DFT results

trigonal Hf<sub>2</sub>Sn<sub>3</sub>S<sub>2</sub>Se<sub>8</sub> (P3m1, No. 156) | r²SCAN+D3(BJ) (remark: doubtful) | lattice constant c 30.82 Å